DFT results

| crystal | symmetry | functional | remark | result |
|---|---|---|---|---|
| tetragonal LiYSe2 | No. 123 | PET-MAD-S 1.6 (machine-learned potential) | - | volume 23 Å³/atom |
| rhombohedral Ca2AuB | No. 160 | SevenNet-l3i5 (machine-learned potential) | - | elastic constant C44 5.81 GPa; Poisson's ratio (Hill average) 0.294; longitudinal speed of sound in a polycrystal 3.049 km/s; transverse speed of sound in a polycrystal 1.647 km/s; elastic Debye temperature 184.2 K |
| monoclinic ordered Mo0.75W0.25O3 | No. 6 | HISS | - | volume 14 Å³/atom |
| Ag2MgGeSe2Te2 | C2 | TASK | - | hole mass (harmonic mean over directions) 0.371 m_e |
| tetragonal Rb2Sr2AsSb | No. 99 | DFT-PBEsol | - | volume 41 Å³/atom |
| monoclinic LaYTa2O8 | No. 3 | DFT (r2SCAN) | without LO-TO splitting | highest zone-center phonon frequency 804 cm-1 |
| rhombohedral MgIn2HfO6 | No. 146 | hybrid DFT (HSE06) | - | lowest optical phonon at the zone centre (negative if imaginary) 124.7 cm⁻¹ |
| tetragonal ordered Mg0.4Zn0.6Se | No. 119 | DFT (r2SCAN) | doubtful: two programs disagree under PBEsol | birefringence (extraordinary less ordinary index) -0.033 |